- Cu2SnV3(PO4)6 [P1]: r2SCAN+U electrons per atom (filled shells, V 3d) 2.9, band centre from the valence band top (filled shells, V 3d) -3.81 eV, electrons per atom (filled shells, P 3p) 1.0, band centre from the valence band top (filled shells, P 3p) -6.99 eV, electrons per atom (filled shells, O 2p) 5.0, band centre from the valence band top (filled shells, O 2p) -4.79 eV
- Sb2Se3 [P21/c]: r2SCAN+rVV10 energy above hull 25 meV/atom, cohesive energy 3.00 eV/atom, density 5.57 g/cm³, formation energy with spin-orbit coupling -0.257 eV/atom [experiment: Sb2Se3 (Pnma): cohesive energy 2.82 eV per atom (heats of formation), density 5.81 g/cm³ (300 K); Sb2Se3 (phase not stated): formation enthalpy -133 kJ/mol (298.15 K, derived from enthalpy of mixing at 935 K, liquid mixing calorimetry)]
- cubic ErCu4Ag [F-43m, cubic]: r²SCAN volume 15 Å³ per atom
- hexagonal Sc3Ni7B2 [P63/mmc, hexagonal]: r²SCAN width of hyperbolic range 0.00 eV, mean interband ε2 from 800 to 2500 nm 50
- orthorhombic YCu5Au7 [Imm2, orthorhombic]: r²SCAN reflectance (450 nm) 53 %, reflectance (550 nm) 59 %, reflectance (633 nm) 71 %, reflectance (650 nm) 73 %
- rhombohedral Sc4Ru2Zn [R-3m, rhombohedral]: r²SCAN quadrupole coupling size (Zn) 0.418 MHz, highest NQR line (Zn) 0.125 MHz
- orthorhombic La2InGa2 [Cmmm, orthorhombic]: r²SCAN absorption of a small sphere in water (400 to 700 nm) 16 μm²/μm³, absorption of a small sphere in water (700 to 1350 nm) 4.6 μm²/μm³
- tetragonal SrAg3Si [P4/nmm, tetragonal]: r²SCAN field gradient Vzz (Sr) 0.77 ×10²¹ V/m², field gradient's asymmetry (Sr) 0.00, quadrupole coupling size (Sr) 5.65 MHz, highest NQR line (Sr) 0.942 MHz, field gradient Vzz (Si) 1.62 ×10²¹ V/m², field gradient's asymmetry (Si) 0.00
- tetragonal Pr6Fe13Zn [I4/mcm, tetragonal]: r²SCAN formation energy 0.0 eV per atom
- tetragonal FePdSi [P4/nmm, tetragonal]: r²SCAN volume 13 Å³ per atom
- monoclinic Sr6AsN2Cl3 [C2/m, monoclinic]: r2SCAN+rVV10 energy above hull 49 meV/atom, cohesive energy 4.14 eV/atom, density 4.01 g/cm³
- monoclinic Sn3S2Cl2 [C2/m, monoclinic]: r2SCAN+rVV10 quadrupole coupling size (Cl) 11.6 MHz, highest NQR line (Cl) 5.86 MHz